DFT results

We ran rev-vdW-DF2 on Ir substituting for one Al atom at a depth of 2.1 Å in Al/Co-terminated CoAl(110) (remark: magnetic, but relaxed without spin) and found that its Ir height above the topmost atoms of the clean surface is -2.03 Å, its Δr(Ir) relative to the lattice site is 0.09 Å, its shortest Ir–Co distance is 2.43 Å, its shortest Ir–Al distance is 2.82 Å, its atoms-in-molecules (AIM) charge of iridium is -1.09 e and its maximum atomic displacement d_max in the host is 0.12 Å.